Computed values

| crystal | space group | case | experimental value | method | remark | result |
|---|---|---|---|---|---|---|
| LaYI2Cl4 | R32 | (01-15) surface | - | DFT-r2SCAN | - | surface energy per unit area 0.11 J/m2 |
| Ba$_{7}$LaMnNb$_{15}$O$_{48}$ | P1 | - | - | DFT-r2SCAN | - | volume 13.9 Å³ per atom |
| Ru$_{2}$Ir$_{3}$Sb$_{5}$Te$_{5}$ | Pc | - | - | r2SCAN+rVV10 | - | crystallographic density D$_{x}$ 10.07 g/cm3; cohesive energy 4.60 eV per atom |
| 3C-SiC | F-43m | (111) surface | SiC (phase not stated): mean surface energy = 2.8 J/m² (ceramic) | DFT-r2SCAN | may be polar | surface energy per unit area 4.25 J/m2 |
| Hf6Zr8N19 | C2/m | interstitial H | - | DFT-r2SCAN | - | H binding energy (one added atom) 1.98 eV; volume change on inserting one H atom 2.1 Å^3; change in total magnetization of the cell upon insertion of one H atom 0.00 μ_B |
| Hf$_{12}$Re$_{3}$Os$_{6}$Ag$_{5}$ | Cmmm | - | - | DFT-r2SCAN | - | net spin moment 0.00 Bohr magnetons per atom |
| HfReSi | P-62m | (20-21) surface | - | DFT-r2SCAN | - | surface energy per unit area 2.88 J/m2 |
| Li$_{6}$SbAs | I4$_{1}$/amd | - | - | DFT-HSE06 | - | heat of formation -0.75 eV per atom |
| BaLuYSn2Se | Pmmn | - | - | r2SCAN+rVV10 | - | heat of formation -1.27 eV per atom |
| AlSbO$_{4}$ | I4$_{1}$md | - | - | DFT-HSE06 | - | computed min. direct gap 3.46 eV; computed band gap with SOC 3.46 eV |
| Rb2PtI6 | Fm-3m | - | - | DFT-r2SCAN | - | K$_{0}$ 12 GPa |
| LiCaMg4Cr4Si5O20(AsO4) | C2 | - | - | r2SCAN+U | - | heat of formation -2.79 eV per atom |
| La$_{2}$NiGeO$_{6}$ | P2$_{1}$/c | - | - | r2SCAN+U | - | crystallographic density D$_{x}$ 7.11 g/cm3; energy above the convex hull of competing phases -4 meV per atom |
| KPbCl$_{3}$ | Pnma | ion: Cl, by: vacancy, directions: 3 | - | r2SCAN+rVV10 (on a learned potential's structures, which DFT didn't relax again where its forces were small, with any size correction from that potential's own relaxations) | - | chlorine vacancy migration energy for three-dimensional diffusion 0.28 eV |
| Mn$_{4}$Co$_{4}$Rh$_{4}$SnSb$_{3}$ | P4mm | - | - | DFT-r2SCAN | - | G-modulus 82 GPa; Young's modulus 214 GPa |
| Os$_{2}$B$_{3}$ | P6$_{3}$/mmc | - | density = 14.48 g/cm³ (hexagonal, theoretical density from lattice) | DFT-r2SCAN | - | crystallographic density D$_{x}$ 14.35 g/cm3; energy above the convex hull of competing phases -9 meV per atom; cohesive energy 7.24 eV per atom; DOS at the Fermi level 0.16 per eV per atom |
| (20$\bar{1}$)-oriented Ag$_{3}$SbTe$_{4}$ surface | C2/m | - | - | r2SCAN+rVV10 | - | work function φ 5.06 eV |
| In$_{3}$GaP$_{4}$ | P$\bar{4}$m2 | - | - | r2SCAN+rVV10 | - | crystallographic density D$_{x}$ 4.64 g/cm3; energy above the convex hull of competing phases 21 meV per atom; cohesive energy 3.52 eV per atom |
| La$_{2}$O$_{2}$(CO$_{3}$) | C2/c | - | - | DFT-HSE06 | - | computed bandgap energy 5.48 eV |
| V$_{3}$WRe$_{5}$Al | I4/mmm | - | - | DFT-r2SCAN | - | heat of formation -0.35 eV per atom |
| (01$\bar{1}$8)-oriented LaYO$_{2}$F$_{2}$ surface | R3m | - | - | DFT-r2SCAN | - | surface energy per unit area 0.77 J/m2 |
| double perovskite Cs2NaScCl6 | Fm-3m | - | - | DFT-r2SCAN | - | volume 29.1 Å³ per atom |
| IrO2 | P-3m1 | - | - | DFT-r2SCAN | the magnetic order is undecided | net spin moment 0.13 Bohr magnetons per atom |
| Sc6Ir2O | P21/c | - | - | DFT-r2SCAN | - | G-modulus 35 GPa; Young's modulus 94 GPa |